Relaxed structures from a DFT study of an extra C atom in amorphous Ta50N32O18

They can include metastable forms, forms that only their symmetry keeps from distorting, and reference structures, such as a clean host or a free molecule. Many lattices were held, and may come from another functional. Learned potentials proposed many of the starting structures, and made any amorphous part.

A cell of the glass with one added C atom (1 C, 36 N, 20 O and 56 Ta atoms), relaxed in r2SCAN:
113
Lattice="11.3117 -0.0504 -0.1958 -0.054 11.1777 -0.075 -0.2001 -0.0748 10.9276" pbc="T T T"
N 8 3.315 0.056
N 7.043 6.102 0.319
O 3.427 0.883 0.549
Ta 9.658 2.06 0.535
N 6.003 8.837 0.502
Ta 3.605 4.649 0.605
N 1.63 5.84 0.586
O 0.589 9.74 0.605
Ta 9.863 9.895 0.624
N 5.477 3.823 0.817
Ta 11.136 6.948 0.754
Ta 9.018 5.008 1.002
O 0.338 2.22 1.071
N 4.349 6.639 1.102
Ta 7.831 7.889 1.09
O 7.953 1.075 1.287
Ta 0.524 4.213 1.306
N 3.11 9.357 1.361
Ta 6.526 10.65 1.42
Ta 6.937 2.818 1.766
O 10.318 0.42 1.951
N 2.608 3.591 2.002
N 8.413 9.689 2.143
Ta 3.685 0.032 2.16
Ta 5.778 5.557 2.217
Ta 2.517 6.721 2.229
N 9.474 6.817 2.242
O 5.515 1.178 2.255
Ta 4.833 8.422 2.272
Ta 1.18 9.116 2.559
N 7.686 4.617 2.714
O 1.72 0.072 2.765
Ta 0.396 1.72 3.05
C 6.677 7.367 3.064
Ta 9.853 8.581 3.332
Ta 8.812 0.445 3.351
Ta 9.443 3.537 3.398
N 0.215 3.761 3.499
Ta 3.52 4.285 3.542
N 7.795 2.187 3.838
Ta 0.036 5.869 3.865
Ta 6.908 9.313 4.012
N 2.224 5.853 4.061
Ta 8.285 6.261 4.097
O 3.897 0.276 4.24
N 0.115 9.776 4.251
Ta 5.982 1.224 4.377
Ta 6.56 3.932 4.444
N 4.838 8.743 4.39
O 1.834 1.873 4.51
O 4.62 2.907 4.519
N 8.815 9.997 4.588
Ta 2.935 7.893 4.685
Ta 1.897 10.748 4.788
Ta 5.595 6.679 4.944
N 10.091 7.211 5.012
Ta 10.431 -0.083 5.432
Ta 0.328 2.929 5.612
Ta 8.561 2.27 5.874
Ta 0.456 8.398 5.89
Ta 4.674 10.283 5.94
Ta 3.22 2.103 5.985
N 7.41 6.956 5.993
N 5.737 4.816 6.128
Ta 2.139 5.268 6.054
N 6.676 9.536 6.115
N 3.83 6.751 6.194
Ta 8.717 8.653 6.18
N 5.204 1.094 6.327
N 10.493 1.646 6.595
Ta 10.781 5.834 6.574
O 0.827 10.406 6.558
O 9.04 10.651 6.969
Ta 5.664 2.93 7.102
Ta 7.633 5.11 7.083
Ta 7.044 0.188 7.174
N 0.611 4.232 7.204
N 3.451 3.716 7.268
O 8.999 3.649 7.467
Ta 6.253 8.144 7.583
Ta 4.488 5.481 7.706
Ta 2.875 7.876 7.736
Ta 2.283 0.247 7.815
N 0.688 7.368 7.796
N 9.365 6.106 8.048
N 8.217 8.493 8.326
Ta 10.197 0.639 8.457
Ta 1.828 3.068 8.477
N 6.309 6.185 8.558
Ta 10.373 8.059 8.694
O 10.787 9.909 8.657
Ta 4.442 10.049 8.749
O 0.819 1.243 8.817
Ta 7.82 2.494 8.803
N 2.383 9.694 8.789
O 7.709 0.36 9.065
N 5.708 2.511 9.131
Ta 10.066 4.444 9.238
Ta 1.251 6.052 9.441
N 9.79 2.38 9.457
Ta 8.085 6.705 9.587
O 4.36 5.216 9.725
N 2.86 7.29 9.799
Ta 6.959 9.618 9.758
Ta 4.173 1.467 9.857
N 0.632 4.093 9.911
Ta 6.308 4.431 9.924
O 3.025 3.063 10.074
Ta 4.938 7.27 10.148
O 5.394 11.055 10.411
O 9.837 0.214 10.467
Ta 1.969 8.915 10.532
N 9.507 8 10.672

A cell of the glass after its guest was taken out (36 N, 20 O and 56 Ta atoms), relaxed in r2SCAN:
112
Lattice="11.3117 -0.0504 -0.1958 -0.054 11.1777 -0.075 -0.2001 -0.0748 10.9276" pbc="T T T"
N 7.995 3.314 0.069
N 7.06 6.118 0.36
Ta 9.649 2.049 0.547
N 5.974 8.855 0.487
O 3.436 1.048 0.574
Ta 3.677 4.697 0.595
N 1.582 5.869 0.576
O 0.55 9.674 0.622
Ta 9.833 9.885 0.636
Ta 11.112 6.966 0.775
N 5.481 3.888 0.9
Ta 9 5.023 1.029
O 0.333 2.22 1.085
N 4.322 6.702 1.105
Ta 7.791 7.959 1.082
O 7.943 1.071 1.287
Ta 0.519 4.217 1.309
N 3.097 9.518 1.252
Ta 6.499 10.655 1.423
Ta 6.968 2.836 1.801
O 10.317 0.409 1.944
N 2.596 3.724 2.003
Ta 3.676 0.108 2.151
Ta 5.813 5.672 2.247
Ta 2.504 6.623 2.25
N 9.436 6.827 2.231
Ta 4.675 8.51 2.23
N 8.374 9.714 2.155
O 5.538 1.198 2.265
Ta 1.257 9.09 2.545
O 1.72 0.078 2.75
N 7.677 4.655 2.752
Ta 0.384 1.698 3.07
Ta 9.842 8.562 3.331
Ta 8.831 0.451 3.362
Ta 9.448 3.539 3.413
N 0.213 3.742 3.513
Ta 3.574 4.286 3.556
N 7.809 2.18 3.847
Ta 0.098 5.838 3.922
Ta 6.939 9.306 3.937
N 2.253 5.807 4.102
Ta 8.352 6.242 4.115
O 3.925 0.241 4.234
N 0.147 9.736 4.23
N 4.924 8.637 4.338
Ta 6.001 1.198 4.396
O 1.889 1.894 4.451
O 4.654 2.864 4.461
Ta 6.596 3.92 4.469
N 8.818 9.988 4.592
Ta 2.943 7.835 4.699
Ta 1.925 10.745 4.77
Ta 5.611 6.648 5.013
N 10.127 7.196 5.013
Ta 10.402 11.073 5.35
Ta 0.364 2.889 5.61
Ta 8.582 2.271 5.884
Ta 0.478 8.364 5.886
Ta 4.716 10.227 5.893
Ta 3.226 2.127 5.982
N 7.432 6.955 5.991
N 5.704 4.78 6.133
Ta 2.139 5.227 6.093
N 6.697 9.507 6.092
N 3.805 6.697 6.191
Ta 8.716 8.639 6.172
N 5.207 1.048 6.341
Ta 10.673 5.726 6.547
O 0.867 10.372 6.533
N 10.505 1.623 6.601
Ta 7.65 5.103 7.011
O 9.062 10.631 6.974
Ta 7.1 0.164 7.136
Ta 5.662 2.891 7.116
N 0.611 4.226 7.217
N 3.452 3.725 7.289
O 9.023 3.657 7.458
Ta 6.257 8.133 7.593
Ta 4.507 5.487 7.712
Ta 2.865 7.851 7.721
Ta 2.279 0.287 7.79
N 0.644 7.307 7.772
N 9.34 6.101 8.086
N 8.219 8.502 8.325
Ta 10.218 0.642 8.458
Ta 1.827 3.083 8.505
N 6.339 6.153 8.544
Ta 10.362 8.06 8.673
N 2.356 9.697 8.737
O 10.811 9.9 8.66
Ta 4.408 10.043 8.726
O 0.817 1.245 8.84
Ta 7.81 2.482 8.798
O 7.655 0.365 9.051
N 5.705 2.545 9.163
Ta 10.033 4.442 9.276
Ta 1.208 6.043 9.439
N 9.775 2.369 9.464
Ta 8.063 6.713 9.596
O 4.39 5.259 9.739
Ta 6.924 9.632 9.739
N 2.812 7.286 9.786
Ta 4.158 1.492 9.852
N 0.603 4.08 9.941
Ta 6.336 4.446 9.95
O 3.042 3.127 10.077
Ta 4.879 7.337 10.143
O 5.337 11.058 10.383
O 9.79 0.192 10.458
Ta 1.939 8.931 10.475
N 9.489 7.988 10.665

A cell of the glass after its guest was taken out (36 N, 20 O and 56 Ta atoms), relaxed in r2SCAN:
112
Lattice="11.3117 -0.0504 -0.1958 -0.054 11.1777 -0.075 -0.2001 -0.0748 10.9276" pbc="T T T"
N 8 3.302 0.07
N 7.068 6.109 0.36
N 5.952 8.856 0.488
O 3.445 1.121 0.623
Ta 9.661 2.046 0.551
Ta 3.76 4.698 0.565
N 1.473 5.989 0.552
Ta 9.793 9.88 0.644
O 0.505 9.479 0.656
Ta 11.08 7.062 0.848
N 5.5 3.885 0.923
Ta 8.989 5.038 1.01
O 0.346 2.256 1.094
N 4.31 6.689 1.104
Ta 7.77 7.96 1.081
N 3.075 9.519 1.238
O 7.959 1.054 1.286
Ta 0.49 4.277 1.29
Ta 6.493 10.646 1.434
Ta 6.999 2.821 1.817
O 10.326 0.402 1.945
N 2.547 4.016 2.007
Ta 3.674 0.094 2.147
N 9.398 6.84 2.219
Ta 4.644 8.489 2.221
N 8.352 9.706 2.167
O 5.556 1.183 2.268
Ta 5.839 5.68 2.255
Ta 2.502 6.525 2.256
Ta 1.272 9.062 2.6
O 1.712 0.069 2.728
N 7.689 4.645 2.751
Ta 0.383 1.704 3.07
Ta 9.829 8.559 3.341
Ta 8.831 0.441 3.363
Ta 9.453 3.538 3.42
N 0.209 3.742 3.523
Ta 3.638 4.313 3.6
N 7.814 2.168 3.848
Ta 6.934 9.282 3.928
Ta 0.128 5.824 3.968
N 2.268 5.79 4.144
Ta 8.357 6.23 4.109
O 3.946 0.203 4.207
N 0.145 9.748 4.232
N 4.92 8.616 4.325
Ta 6.005 1.18 4.401
O 1.935 1.92 4.392
O 4.655 2.811 4.396
Ta 6.609 3.902 4.474
N 8.814 9.989 4.598
Ta 2.935 7.807 4.678
Ta 1.927 10.809 4.764
Ta 5.612 6.639 5.013
N 10.143 7.185 5.015
Ta 10.409 11.075 5.351
Ta 0.394 2.873 5.615
Ta 8.596 2.268 5.885
Ta 0.492 8.372 5.872
Ta 4.722 10.21 5.873
Ta 3.219 2.199 5.979
N 7.44 6.945 5.974
N 5.691 4.749 6.123
Ta 2.15 5.203 6.127
N 6.698 9.497 6.088
N 3.813 6.698 6.197
Ta 8.721 8.627 6.167
N 5.215 1.002 6.354
Ta 10.658 5.707 6.539
O 0.891 10.374 6.521
N 10.514 1.616 6.605
Ta 7.652 5.089 6.996
O 9.089 10.611 6.988
Ta 7.149 0.153 7.12
Ta 5.666 2.859 7.125
N 0.602 4.228 7.245
N 3.459 3.739 7.333
O 9.025 3.647 7.454
Ta 6.248 8.123 7.588
Ta 4.533 5.496 7.705
N 0.628 7.293 7.745
Ta 2.852 7.836 7.7
Ta 2.291 0.328 7.762
N 9.323 6.096 8.077
N 8.206 8.506 8.317
Ta 10.247 0.631 8.466
Ta 1.832 3.102 8.53
N 6.376 6.122 8.503
Ta 10.358 8.047 8.653
N 2.346 9.72 8.699
O 10.849 9.882 8.678
Ta 4.389 10.039 8.731
Ta 7.809 2.455 8.798
O 0.827 1.248 8.851
O 7.64 0.354 9.054
N 5.703 2.544 9.183
Ta 9.997 4.437 9.276
Ta 1.175 6.037 9.433
N 9.775 2.354 9.459
Ta 8.051 6.72 9.586
O 4.425 5.298 9.73
Ta 6.903 9.632 9.734
N 2.767 7.293 9.776
Ta 4.162 1.498 9.869
Ta 6.366 4.445 9.943
N 0.578 4.098 9.975
O 3.053 3.153 10.098
Ta 4.817 7.405 10.136
Ta 1.93 8.95 10.427
O 5.313 11.06 10.38
O 9.815 0.181 10.461
N 9.455 8.002 10.649

A cell of the glass with one added C atom (1 C, 36 N, 20 O and 56 Ta atoms), relaxed in r2SCAN:
113
Lattice="11.3117 -0.0504 -0.1958 -0.054 11.1777 -0.075 -0.2001 -0.0748 10.9276" pbc="T T T"
N 9.176 8.314 -0.169
N 8.025 3.346 0.078
N 7.079 6.113 0.323
N 1.384 6.293 0.441
Ta 9.681 2.136 0.496
Ta 3.75 4.622 0.597
O 0.418 9.373 0.593
Ta 9.758 10.016 0.698
Ta 10.956 7.223 0.803
O 3.568 1.347 0.854
O 0.365 2.392 1.028
N 5.509 3.889 0.965
Ta 9.01 5.073 0.964
Ta 0.469 4.443 1.067
N 4.263 6.644 1.153
Ta 7.534 7.929 1.174
N 2.985 9.573 1.239
O 8.015 1.063 1.303
Ta 6.576 10.605 1.381
Ta 7.019 2.801 1.832
O 10.357 0.441 1.972
N 2.384 4.19 1.967
Ta 3.646 0.128 2.188
Ta 2.406 6.489 2.181
N 9.363 6.831 2.217
Ta 4.531 8.494 2.162
N 8.332 9.691 2.208
O 5.616 1.1 2.32
Ta 5.664 5.516 2.411
Ta 1.19 9.065 2.543
N 7.607 4.634 2.747
O 1.702 0.106 2.862
Ta 0.39 1.804 2.986
N 6.588 7.332 3.027
Ta 9.777 8.561 3.328
Ta 8.8 0.45 3.393
Ta 9.37 3.555 3.397
N 0.094 3.798 3.451
N 7.728 2.182 3.828
Ta 3.241 4.173 3.78
Ta -0.082 5.913 3.761
O 2.084 2.339 4.04
Ta 6.858 9.248 3.974
N 2.037 5.817 4.089
Ta 8.129 6.259 4.086
N 0.111 9.704 4.213
O 3.88 0.169 4.333
O 4.653 2.731 4.336
N 4.829 8.639 4.31
Ta 6.024 1.047 4.404
Ta 6.475 3.886 4.545
Ta 2.898 7.814 4.521
N 8.811 9.984 4.61
Ta 1.922 10.505 4.859
N 9.916 7.09 4.962
Ta 5.408 6.663 5.141
Ta 10.43 11.078 5.354
Ta 0.515 2.841 5.563
Ta 3.33 1.761 5.768
Ta 8.607 2.224 5.829
Ta 0.286 8.236 5.846
Ta 4.726 10.024 5.902
N 2.504 3.753 5.98
Ta 10.107 5.129 6.027
N 7.29 6.954 5.993
N 3.563 6.573 6.107
Ta 8.723 8.583 6.138
N 6.734 9.502 6.126
N 5.474 4.629 6.218
Ta 1.697 5.644 6.19
N 5.337 0.832 6.357
N 10.542 1.618 6.546
O 0.81 10.23 6.565
O 9.224 10.556 7.028
Ta 7.243 0.151 7.15
Ta 7.459 5.087 7.06
N 0.309 4.273 7.234
Ta 5.487 2.705 7.306
O 8.963 3.663 7.29
N 1.085 7.264 7.532
Ta 3.126 8.166 7.497
Ta 6.303 8.085 7.644
Ta 4.444 5.583 7.726
N 9.411 6.012 7.844
Ta 2.288 -0.03 7.864
C 3.45 1.843 7.86
Ta 2.131 3.55 8.19
N 8.407 8.404 8.233
Ta 10.617 7.869 8.378
Ta 10.276 0.621 8.457
N 6.359 6.149 8.63
O 0.822 0.99 8.729
Ta 7.818 2.509 8.797
Ta 10.325 4.388 8.901
O 7.961 0.351 9.042
O -0.153 9.75 9.017
N 9.849 2.466 9.345
Ta 4.576 9.654 9.283
N 5.807 2.388 9.378
Ta 1.595 6.45 9.361
Ta 8.296 6.623 9.532
N 0.869 4.437 9.735
N 3.16 8.032 9.702
Ta 7.462 9.587 9.719
N 2.984 10.93 9.707
Ta 4.005 1.575 9.79
O 4.324 5.331 9.779
Ta 6.328 4.422 9.98
O 2.976 3.172 10.099
Ta 1.728 9.408 10.147
Ta 5.176 7.206 10.335
O 5.791 10.824 10.382
O 10.079 0.284 10.475

A cell of the glass after its guest was taken out (36 N, 20 O and 56 Ta atoms), relaxed in r2SCAN:
112
Lattice="11.3117 -0.0504 -0.1958 -0.054 11.1777 -0.075 -0.2001 -0.0748 10.9276" pbc="T T T"
N 7.982 3.265 0.002
N 7.004 6.094 0.267
Ta 9.664 2.117 0.492
Ta 3.638 4.488 0.453
Ta 10.749 7.04 0.684
N 1.436 7.731 0.731
Ta 9.783 10.036 0.679
O 0.508 10.152 0.675
O 3.665 1.278 0.836
N 5.492 3.829 0.841
Ta 8.879 5.029 0.963
O 0.344 2.282 1.059
N 4.251 6.603 1.087
Ta 7.498 7.931 1.128
Ta 0.393 4.351 1.208
N 3.12 9.639 1.242
O 7.977 1.035 1.318
Ta 6.566 10.585 1.374
Ta 6.985 2.778 1.78
N 2.376 4.079 1.907
O 10.293 0.454 1.955
Ta 2.352 6.383 2.047
N 9.145 6.88 2.113
Ta 3.707 0.11 2.25
Ta 4.557 8.409 2.202
N 8.336 9.675 2.178
Ta 5.599 5.468 2.295
Ta 1.221 9.087 2.341
O 5.616 1.106 2.356
N 7.574 4.602 2.703
O 1.736 0.037 2.922
Ta 0.396 1.743 3.031
N 6.49 7.308 2.984
Ta 9.78 8.512 3.27
Ta 8.79 0.421 3.402
Ta 9.395 3.559 3.374
N 0.131 3.759 3.438
Ta 3.355 4.134 3.641
N 7.774 2.188 3.82
Ta 0.044 5.818 3.886
Ta 8.169 6.241 4.027
Ta 6.862 9.222 3.959
O 2.109 2.319 4.128
N 2.15 5.684 4.099
N 0.155 9.558 4.19
N 4.81 8.659 4.344
O 3.885 0.155 4.392
Ta 6.052 1.075 4.405
O 4.668 2.751 4.507
Ta 6.506 3.883 4.468
Ta 2.891 7.725 4.46
N 8.839 9.952 4.608
Ta 1.93 10.395 4.824
N 9.976 7.045 4.923
Ta 5.47 6.635 5.023
Ta 10.455 11.047 5.343
Ta 0.52 2.892 5.574
Ta 8.65 2.259 5.831
Ta 3.317 1.689 5.896
N 7.325 6.951 5.947
Ta 0.29 8.185 5.95
Ta 4.699 10.051 5.987
N 5.583 4.69 6.141
Ta 10.201 5.188 6.146
N 3.624 6.525 6.061
Ta 8.748 8.557 6.12
N 6.736 9.492 6.102
N 2.501 3.601 6.251
Ta 1.73 5.57 6.275
N 5.358 0.841 6.378
N 10.587 1.624 6.516
O 0.827 10.175 6.539
Ta 7.524 5.101 7.023
Ta 7.345 0.144 7.067
Ta 5.642 2.765 7.134
O 9.286 10.578 7.08
O 9.002 3.697 7.327
N 0.345 4.226 7.415
Ta 3.024 7.896 7.518
Ta 6.284 8.077 7.613
Ta 4.491 5.505 7.655
Ta 2.191 0.012 7.813
N 1.069 7.357 7.76
N 9.455 6.062 7.942
Ta 1.992 3.26 8.245
N 8.345 8.436 8.207
Ta 10.417 0.738 8.435
Ta 10.563 7.893 8.531
N 6.339 6.113 8.576
O 0.956 1.402 8.729
Ta 7.921 2.541 8.773
O 7.687 0.407 9.006
O 0.075 9.908 8.988
N 5.74 2.424 9.11
Ta 10.393 4.527 9.114
Ta 4.45 9.629 9.182
N 9.945 2.515 9.374
Ta 8.187 6.66 9.511
N 2.826 10.954 9.626
O 4.284 5.213 9.673
N 3.132 8.018 9.685
Ta 7.356 9.63 9.663
Ta 4.188 1.319 9.91
Ta 6.284 4.372 9.899
Ta 1.426 6.532 9.926
O 3.089 2.942 9.957
N 0.994 4.484 10.024
Ta 5.094 7.133 10.205
O 9.844 0.262 10.333
Ta 1.645 9.404 10.311
O 5.578 10.92 10.382
N 9.033 8.288 10.631

A cell of the glass after its guest was taken out (36 N, 20 O and 56 Ta atoms), relaxed in r2SCAN:
112
Lattice="11.3117 -0.0504 -0.1958 -0.054 11.1777 -0.075 -0.2001 -0.0748 10.9276" pbc="T T T"
N 7.952 3.278 -0.021
N 6.987 6.12 0.206
Ta 9.66 2.157 0.495
Ta 3.651 4.423 0.477
O 0.499 10.12 0.632
O 3.761 1.043 0.651
Ta 10.681 7.072 0.68
N 1.381 7.704 0.724
Ta 9.758 10.063 0.65
N 5.506 3.814 0.804
Ta 8.844 5.064 0.914
O 0.358 2.286 1.037
N 4.231 6.491 1.04
Ta 7.436 7.994 1.08
N 3.107 9.617 1.064
Ta 0.379 4.355 1.204
O 8.035 1.07 1.302
Ta 6.583 10.671 1.443
Ta 6.992 2.783 1.767
N 2.383 4.016 1.92
O 10.345 0.439 2.022
Ta 2.33 6.352 2.002
N 9.048 6.915 2.063
Ta 3.768 0.029 2.25
Ta 4.606 8.337 2.186
N 8.345 9.689 2.168
Ta 5.602 5.452 2.256
Ta 1.235 9.081 2.295
O 5.558 1.166 2.381
N 7.575 4.606 2.676
O 1.784 0.064 2.882
Ta 0.456 1.801 2.987
N 6.457 7.322 2.957
Ta 9.771 8.516 3.233
Ta 9.4 3.573 3.339
Ta 8.771 0.427 3.384
N 0.141 3.779 3.446
Ta 3.454 4.174 3.604
N 7.765 2.191 3.815
Ta 0.113 5.831 3.873
Ta 6.861 9.229 3.938
Ta 8.178 6.25 3.983
N 2.197 5.652 4.137
N 0.135 9.6 4.112
N 4.809 8.659 4.323
O 3.84 0.201 4.416
O 2.101 2.418 4.382
Ta 6.507 3.904 4.433
Ta 2.862 7.73 4.412
Ta 6.003 1.13 4.455
O 4.633 2.812 4.618
N 8.822 9.928 4.584
N 9.974 7.059 4.848
Ta 1.914 10.419 4.795
Ta 5.468 6.671 5.017
Ta 10.409 11.038 5.316
Ta 0.371 2.842 5.588
Ta 8.618 2.288 5.823
N 7.321 6.963 5.93
Ta 0.296 8.19 5.858
Ta 4.749 10.035 5.864
Ta 3.258 1.739 6.041
N 5.632 4.786 6.095
Ta 10.249 5.277 6.149
N 3.599 6.676 6.107
Ta 8.725 8.537 6.101
N 6.739 9.479 6.101
N 5.254 0.858 6.473
N 10.525 1.615 6.521
Ta 1.706 5.852 6.467
O 0.784 10.172 6.484
Ta 7.36 0.163 6.955
Ta 5.643 2.82 7.037
Ta 7.537 5.122 7.008
O 9.261 10.545 7.032
N 3.466 3.52 7.163
N 0.489 4.188 7.212
O 9.021 3.731 7.314
Ta 4.365 5.386 7.603
N 1.288 7.546 7.644
Ta 3.341 8.114 7.647
Ta 6.259 8.111 7.635
Ta 1.955 0.095 7.831
N 9.393 6.086 7.906
N 8.357 8.455 8.2
Ta 10.136 0.772 8.436
Ta 1.847 3.147 8.364
Ta 10.696 7.773 8.358
N 6.305 6.1 8.514
Ta 7.873 2.547 8.734
O 0.805 1.387 8.812
O 7.886 0.41 8.943
O 0.037 9.759 8.942
N 5.717 2.395 9.061
Ta 10.277 4.606 9.16
N 3.008 10.639 9.248
N 9.864 2.574 9.375
Ta 8.157 6.728 9.484
O 4.196 5.076 9.593
N 3.077 7.876 9.723
Ta 7.356 9.66 9.663
Ta 4.203 1.22 9.755
Ta 6.273 4.369 9.836
O 3.068 2.819 9.984
N 0.884 4.375 10.031
Ta 1.395 6.407 9.988
Ta 5.048 7.022 10.118
Ta 1.548 9.258 10.233
O 5.792 -0.095 10.447
O 9.946 0.328 10.391
Ta 4.388 9.541 10.48
N 8.96 8.323 10.66

A cell of the glass after its guest was taken out (36 N, 20 O and 56 Ta atoms), relaxed in r2SCAN:
112
Lattice="11.3117 -0.0504 -0.1958 -0.054 11.1777 -0.075 -0.2001 -0.0748 10.9276" pbc="T T T"
N 7.975 3.293 -0.002
N 6.907 6.154 0.281
Ta 9.674 2.139 0.499
Ta 3.688 4.544 0.497
O 0.731 10.039 0.477
Ta 10.056 10.038 0.591
O 3.558 1.035 0.664
Ta 10.703 7.053 0.737
N 5.506 3.786 0.812
N 1.405 7.638 0.776
O 0.37 2.301 1.05
Ta 8.842 5.066 0.968
N 4.241 6.576 1.079
Ta 0.371 4.357 1.25
Ta 7.522 7.971 1.185
O 8.01 1.075 1.281
Ta 6.634 10.617 1.378
N 3.173 9.547 1.461
Ta 6.982 2.795 1.759
N 2.371 4.08 1.905
O 10.377 0.445 1.958
Ta 2.328 6.363 2.065
N 9.126 6.921 2.143
N 8.493 9.723 2.069
Ta 3.785 0.117 2.233
Ta 5.686 5.492 2.232
Ta 4.656 8.319 2.193
O 5.602 1.176 2.3
Ta 1.173 9.1 2.35
N 7.623 4.608 2.702
O 1.744 0.058 2.855
Ta 0.476 1.778 2.978
N 6.585 7.326 3.053
Ta 8.835 0.435 3.332
Ta 9.818 8.565 3.259
Ta 9.43 3.578 3.373
N 0.152 3.794 3.476
Ta 3.438 4.161 3.609
N 7.824 2.176 3.818
Ta 0.117 5.794 4.037
Ta 6.846 9.31 3.955
N 2.268 5.774 4.093
Ta 8.316 6.221 4.059
O 2.089 2.318 4.177
N 0.145 9.652 4.188
O 3.854 0.259 4.323
N 4.797 8.686 4.311
Ta 6.042 1.184 4.394
Ta 6.547 3.897 4.425
O 4.661 2.82 4.496
N 8.79 9.978 4.54
Ta 2.871 7.778 4.573
Ta 1.913 10.534 4.819
Ta 5.573 6.652 4.91
N 10.056 7.128 4.977
Ta 10.401 11.032 5.314
Ta 0.404 2.834 5.547
Ta 8.609 2.284 5.848
Ta 3.228 2 5.91
N 7.373 6.951 5.931
Ta 0.381 8.277 5.909
Ta 4.672 10.212 5.875
N 5.733 4.773 6.088
Ta 2.167 5.222 6.13
Ta 8.686 8.62 6.094
N 6.656 9.545 6.072
N 3.88 6.774 6.164
N 5.256 1 6.331
N 10.511 1.602 6.522
O 0.809 10.277 6.539
Ta 10.676 5.601 6.625
O 9.042 10.633 6.895
Ta 5.677 2.877 7.074
Ta 7.621 5.112 7.061
Ta 7.111 0.183 7.172
N 0.662 4.13 7.196
N 3.483 3.635 7.255
O 9.094 3.738 7.362
Ta 4.508 5.438 7.64
Ta 6.194 8.167 7.557
Ta 2.783 7.742 7.663
Ta 2.272 0.141 7.779
N 0.619 7.273 7.86
N 9.284 6.149 8.037
N 8.162 8.488 8.201
Ta 10.167 0.673 8.401
Ta 1.891 3.02 8.431
N 6.283 6.2 8.517
Ta 10.288 8.077 8.588
N 2.442 9.584 8.647
O 10.7 9.935 8.611
O 0.856 1.241 8.731
Ta 7.876 2.532 8.751
Ta 4.521 9.945 8.892
O 7.932 0.399 9.037
N 5.75 2.458 9.102
Ta 10.036 4.537 9.28
N 9.842 2.485 9.405
O 4.324 5.131 9.646
Ta 8.026 6.748 9.564
N 2.872 7.264 9.728
Ta 7.268 9.666 9.701
Ta 4.253 1.375 9.858
Ta 6.317 4.418 9.882
Ta 1.11 6.242 9.96
O 3.028 2.963 10.051
N 0.686 4.287 10.078
Ta 4.872 7.176 10.11
O 9.987 0.351 10.434
O 5.62 10.947 10.389
Ta 2.24 9.003 10.545
N 9.082 8.331 10.598

A cell of the glass after its guest was taken out (36 N, 20 O and 56 Ta atoms), relaxed in r2SCAN:
112
Lattice="11.3117 -0.0504 -0.1958 -0.054 11.1777 -0.075 -0.2001 -0.0748 10.9276" pbc="T T T"
N 8.001 3.338 0.024
N 6.921 6.146 0.273
Ta 9.695 2.132 0.5
Ta 3.742 4.592 0.518
N 1.329 6.195 0.512
O 0.545 9.308 0.474
Ta 9.885 10.01 0.621
O 3.61 1.264 0.84
N 5.491 3.786 0.819
Ta 10.945 7.183 0.772
Ta 8.947 5.106 0.964
O 0.369 2.353 1.08
N 4.226 6.62 1.063
Ta 7.546 7.958 1.134
Ta 0.432 4.39 1.233
O 8.022 1.071 1.259
N 3.074 9.476 1.352
Ta 6.605 10.613 1.379
Ta 7.019 2.802 1.775
O 10.376 0.44 1.946
N 2.455 4.114 1.948
N 9.228 6.938 2.091
Ta 4.681 8.403 2.148
N 8.422 9.716 2.11
Ta 3.785 0.072 2.216
Ta 5.72 5.526 2.22
Ta 2.434 6.49 2.209
O 5.645 1.139 2.308
Ta 1.188 9.058 2.543
O 1.726 0.084 2.699
N 7.65 4.622 2.692
Ta 0.43 1.751 3.029
N 6.605 7.34 3.026
Ta 8.849 0.455 3.341
Ta 9.796 8.566 3.277
Ta 9.45 3.581 3.391
N 0.202 3.772 3.485
Ta 3.578 4.268 3.573
N 7.825 2.18 3.82
Ta 6.869 9.289 3.938
Ta 0.115 5.813 4.006
Ta 8.325 6.237 4.046
N 2.275 5.818 4.122
O 3.901 0.227 4.244
N 0.107 9.727 4.204
N 4.819 8.707 4.306
Ta 6.022 1.207 4.395
Ta 6.546 3.886 4.429
O 1.91 1.921 4.452
O 4.585 2.808 4.489
N 8.782 10.001 4.541
Ta 2.905 7.837 4.612
Ta 1.89 10.706 4.72
Ta 5.569 6.656 4.859
N 10.074 7.141 4.977
Ta 10.376 11.045 5.332
Ta 0.35 2.87 5.587
Ta 0.421 8.319 5.85
Ta 8.586 2.272 5.853
N 7.37 6.955 5.908
Ta 4.612 10.204 5.936
Ta 3.235 1.977 6.042
N 6.651 9.551 6.034
N 5.7 4.764 6.087
Ta 2.127 5.248 6.104
Ta 8.685 8.638 6.078
N 3.881 6.744 6.156
N 5.228 1.014 6.324
O 0.834 10.321 6.502
N 10.493 1.618 6.558
Ta 10.612 5.595 6.571
O 9.009 10.639 6.917
Ta 7.605 5.114 7.025
Ta 5.665 2.882 7.114
Ta 7.032 0.165 7.2
N 0.655 4.163 7.19
N 3.436 3.633 7.29
O 9.091 3.749 7.342
Ta 6.234 8.122 7.482
Ta 2.844 7.815 7.613
Ta 4.476 5.434 7.651
N 0.606 7.335 7.739
Ta 2.237 0.005 7.821
N 9.25 6.154 8.02
N 8.148 8.485 8.191
Ta 10.142 0.665 8.419
Ta 1.793 2.979 8.482
N 6.25 6.202 8.514
Ta 10.258 8.09 8.548
O 10.786 9.919 8.577
O 0.832 1.212 8.753
Ta 7.848 2.53 8.76
Ta 4.616 9.881 8.791
O 7.961 0.397 9.063
N 5.73 2.449 9.138
Ta 9.979 4.526 9.257
N 9.819 2.454 9.404
Ta 1.144 6.098 9.4
Ta 7.998 6.726 9.551
N 2.971 10.894 9.618
O 4.25 5.195 9.653
N 2.717 7.401 9.693
Ta 7.304 9.682 9.685
Ta 4.174 1.395 9.938
N 0.653 4.175 9.916
Ta 6.288 4.426 9.875
O 3.015 3.002 10.06
Ta 4.782 7.257 10.07
Ta 2.229 9.215 10.389
O 5.66 10.911 10.39
O 10.098 0.302 10.471
N 9.087 8.275 10.575
